Calculated properties

short-circuited Mo(110)/wurtzite Al0.67Sc0.33N(0001)/Mo(110) capacitor, 8 cation planes thick, ordered alloy with zigzag chains of the rarer cation, bcc Mo strained to fit the film, abrupt single-domain model, polarized from bottom to top, with one N vacancy in the layer of cation plane 5 from the bottom, one per 83 Å², neutral cell, planes counted from the interface that the polarization points away from / r²SCAN+rVV10 (remark: not checked against measurements) / density of states at the Fermi level in cation plane 1 0.045 per eV per cation / density of states at the Fermi level in cation plane 2 0.0064 per eV per cation / density of states at the Fermi level in cation plane 3 0.00097 per eV per cation / density of states at the Fermi level in cation plane 4 0.00029 per eV per cation / density of states at the Fermi level in cation plane 5 0.00036 per eV per cation / density of states at the Fermi level in cation plane 6 0.0014 per eV per cation
AlN(10-10) with all top-layer Al and N atoms singly terminated by NH2 and H, respectively, etch step *Al + *NH + HF(g) + NH3(g) → *Al-F + *NH-H + NH3(g) (HF splitting its H-F bond over Al and NH, with NH3 as the proton's relay), cell area 0.93 nm² / RPBE//r²SCAN+rVV10 (remark: not checked against measurements; other bonds change too) / reaction energy (from the separated reactants to the separated products) -0.13 eV / reaction energy (from the separated reactants to the adsorbed products, before desorption) -0.34 eV / desorption energy of the gaseous product 0.22 eV
the aqueous cleavage of the Si-O bond of Si(CH3)2-O in the ring Si(CH3)2O(SiH2O) (a cluster model of a low-k organosilicate) by HF2⁻, 3 further explicit waters, etchant at 1 mol/L, associative path / ωB97M-V/SMD//B3LYP-D4 (remark: this method missed its lab check) / Gibbs energy of the reactant complex relative to the separated reactants (25 °C) 30.8 kJ/mol / Gibbs energy of the first transition state relative to the separated reactants (Si-F forms and H transfer, 25 °C) 32.5 kJ/mol / Gibbs energy of the intermediate relative to the separated reactants (adduct, 25 °C) 7.2 kJ/mol / Gibbs energy of the product complex relative to the separated reactants (25 °C) -79.9 kJ/mol
α-Al2O3 in R-3c, Pt on Al's site, charge 0, spin 1/2, about C1 symmetry / HSE06 / net spin on all the Al atoms 0.00 electrons / net spin on all the O atoms 0.38 electrons / net spin on all the Pt atoms 0.62 electrons
the reaction SiH3N(CH3)2* → N(CH3)2* + SiH3* on Si-terminated MnP-type RhSi(011) (axes b < a < c) precovered with 3.8 N(CH3)2 per nm², 1.58 nm² cell / harmonic transition-state theory on RPBE//rev-vdW-DF2 (remark: the layer rearranges into a higher form than its reference, and a lower one may exist; any barrier to entering the layer is left out; only an estimate, as no saddle converged; may be too fast, as any rise to the separated fragments isn't counted) / log10 of the reaction probability per collision from the gas (300 °C, if the layer doesn't block it) -23.9
N_O defect near the interface between amorphous SiO2 and the amorphous InGaZnO4 beneath it, 0.8 Å into the amorphous InGaZnO4 from interface 1, at a site bonded to 1 Ga + 1 In + 1 Si, Fermi level at the VBM of amorphous InGaZnO4, against N2 molecules and O2 molecules / HSE06 (remark: one site in one model; includes a wider rearrangement of the stack; not checked against measurements) / formation energy (charge +1) 2.87 eV
LaSi2 in #141, antisite disorder, S_LRO = 0.74, versus 1 for the ordered crystal and 0 for random site occupancy / r²SCAN on PBEsol geometries (remark: from only two cells; the lattice partly rebuilt itself on relaxing; a cell changed shape, which a film might not allow; not fully relaxed) / rough share of the projected density of states at the Fermi level (on La) 60 % / rough share of the projected density of states at the Fermi level (on Si) 40 %
SiCl2F2(ads) → SiCl2F(ads) + F(ads) on CoSi2(110) with mixed Co/Si termination / optB88-vdW//rev-vdW-DF2 (remark: not checked against measurements) / reaction energy (each species adsorbed separately) -0.48 eV
unmodified NiAl (110) surface, ordered monolayer of the carboxylic acid C13H23F3O2 (R-COOH → RCOO* + ½ H2, R = 12,12,12-trifluorododecyl), packing density 2.89 molecules/nm², 1 per supercell / optB88-vdW on rev-vdW-DF2 geometries (remark: not checked against measurements) / reaction energy per molecule (from the uncoated surface and the gas, negative if favourable) -3.01 eV
IrAl/Al0.67Sc0.33N/IrAl stack in short circuit ((0001)-oriented wurtzite film, Ir-terminated (001) electrodes), 8 cation planes thick, ordered alloy with zigzag chains of the rarer cation, CsCl-type IrAl strained to fit the film, abrupt single-domain model, polarized from bottom to top, with one N moved from the film's outermost layer into the electrode at the top interface, one per 83 Å², neutral cell / r²SCAN+rVV10 (remark: not checked against measurements; the electrode is strained by up to 5.7%) / energy to move that N into the electrode 4.16 eV / number of electrons that the defect gives the bottom electrode's own atoms (Bader) -0.06 / number of electrons that the defect gives the top electrode's own atoms (Bader) -0.53 / Bader charge of the moved N -2.00 e / depth of the moved N past the electrode's first metal plane 1.39 Å
Re in P63/mmc, C migration by the interstitial mechanism, at the highest saddle for diffusion in three dimensions, C next to 4 Re / r2SCAN / shortest C-Re distance 1.87 Å / distance of C from the nearest ideal Re site 1.45 Å / length of C's hop 1.37 Å
amorphous In-Ga mixed oxide with a molar In-to-Ga ratio of 3:1, O atom (bonded to 2 In and 1 Ga; 3.91 Å from the defect) at interstitial H (charge +1; as a hydroxyl; nearest metals In at 2.4 Å, In at 2.6 Å, In at 2.6 Å, In at 2.8 Å and In at 2.9 Å) / LAK on r²SCAN geometries (remark: such values missed their lab check; a learned potential made the glass) / quadrupole coupling C_Q of ¹⁷O 5.11 MHz
the reaction CF2C(O)CHC(CF)O* → CC(O)CHC(CF2)O* + F* on Al/Cu-terminated η2-CuAl(001) (axes b < c < a) / rev-vdW-DF2 (remark: not checked against measurements) / reaction energy (each species adsorbed separately) -2.48 eV
H adatom on Rh(211) already carrying 2.8 CH2CHCH2 species/nm², supercell area of 1.07 nm² / rev-vdW-DF2 / net Bader charge on the adsorbate -0.15 e / work function change on adsorption 0.00 eV / highest harmonic wavenumber of the adsorbate 1117 cm-1
rhombohedral LaAlO3, diffusion of interstitial Ru, path: the lowest for long-range travel, charge +1 / PBEsol (remark: an unconfirmed saddle; not checked against measurements) / migration barrier 2.32 eV
hexagonal La2O3 in #164, Sr(La)-Vac(O) pair, charge 0, spin 1/2, on the O site with 6 La at a mean 2.73 Å, about Cs symmetry, nucleus: La with 6 O at 2.30 to 2.72 Å, with the most spin / DD-PBE0 on HSE06 geometries / net spin on the atom (in its Voronoi cell) 0.131 electrons
gaseous GaMe2(CH2Ph), name: (benzyl)dimethylgallium / binary-encounter-Bethe (BEB) theory on G0W0 levels//ωB97X-D3(BJ) (remark: not checked against measurements) / total electron-impact ionization cross section at 70 eV 27.0 Å² / total electron-impact ionization cross section at 100 eV 26.1 Å² / total electron-impact ionization cross section at 200 eV 20.6 Å² / total electron-impact ionization cross section at 500 eV 12.3 Å² / total electron-impact ionization cross section at 1000 eV 7.52 Å²
hydroxyl-terminated wurtzite ZnO(0001) with bridging OH at a surface density of 5.6 nm⁻², surface Zn atom (bonded to 4 O; 1.4 Å below the adsorbate-free surface's top heavy atom) beside intact adsorbed SiMe3(NMe2), at a coverage of 0.92/nm² / r²SCAN ΔSCF on r²SCAN+rVV10 geometries (remark: its lab check passed, but had no case like this; the slab has an unscreened polarization field; the slab's own field lowers the top's lines by roughly 0.2 eV against the substrate's; a bond of the surface opens) / core-level Zn 2p3/2 binding-energy shift (relative to the substrate's own line) 0.62 eV / initial-state part of the Zn 2p3/2 shift (relative to the substrate's own line) 0.49 eV
HF-induced splitting of Ga(OH)2(H2O)-SbH2 (GaSb model cluster) at its Ga–Sb bond under aqueous conditions, 3 additional explicit water molecules, 1 M etchant, pathway in which the metal first binds the incoming group / r²SCAN-D4/SMD//B3LYP-D4 (remark: this method missed its lab check; includes the metal's uptake of water; the metal may hold too few waters) / Gibbs energy of the second intermediate relative to the separated reactants (with the bond broken and a new group other than water on the metal, 25 °C) 47.1 kJ/mol / Gibbs energy of the third transition state relative to the separated reactants (H transfer, 25 °C) 53.0 kJ/mol
SiO2(101) (α-cristobalite, single SiOH: 4.9 nm⁻²), Zr atom (in Cl2Zr; bonded to 2 Cl, and to 2 O of the surface) of the adsorbed product of the step O-H* + O-ZrCl3* → (O)2ZrCl2* + HCl (earlier: ZrCl4 binds at O-H and loses Cl as HCl), at a coverage of 0.61/nm² / r²SCAN on r²SCAN+rVV10 geometries (remark: the product may have lower forms) / Bader charge of Zr (ground state) 2.51 e / Bader charge of Zr (with the core hole, counting its charge) 2.51 e / adsorbate's gain of Bader electrons with the core hole (which overstates the charge transfer) 0.49
amorphous In-Zn oxide (In:Zn = 1:2), Zn atom (bonded to 4 O; 3.16 Å from the defect) at an O vacancy holding one H (charge +1; as H on metal; the missing O was bonded to 4 Zn; nearest metals Zn at 1.9 Å, Zn at 1.9 Å, Zn at 2.4 Å, Zn at 3.1 Å and Zn at 3.2 Å) / HSE06 on r²SCAN geometries (remark: such values missed their lab check; a learned potential made the glass) / quadrupole coupling C_Q of ⁶⁷Zn -23.3 MHz
prereaction complex for the ligand exchange ZrH2Cl2(g) + AlH3(g) → ZrH3Cl(g) + AlH2Cl(g), calculated as a singlet / ωB97M-V//ωB97X-D3(BJ) (remark: not checked against measurements) / enthalpy at 298 K relative to the separated reactants -171.8 kJ/mol
Ge dangling bond backed by two Ge atoms and one Si atom near the interface of SiO2 on Si0.25Ge0.75(001) at its own lattice constant, 0.5 Å into the Si0.25Ge0.75 from interface 2, total charge 0, reaction: Ge-H → H in one of that atom's back bonds / HISS (remark: one path at one site in one model; the products have a lower arrangement; the same calculation in HSE06 missed its lab check) / reverse barrier 0.15 eV / reaction energy (final less initial state) 1.49 eV
gaseous MnO3, name: manganese trioxide / binary-encounter-Bethe (BEB) theory on Hartree-Fock orbitals with an ωB97M-V threshold (remark: not checked against measurements; its ionization threshold is unsure) / electron-impact ionization rate coefficient (Maxwellian electrons, kT = 2 eV) 2.9e-17 m³/s / electron-impact ionization rate coefficient (Maxwellian electrons, kT = 3 eV) 4e-16 m³/s / electron-impact ionization rate coefficient (Maxwellian electrons, kT = 5 eV) 4e-15 m³/s / electron-impact ionization rate coefficient (Maxwellian electrons, kT = 10 eV) 2.9e-14 m³/s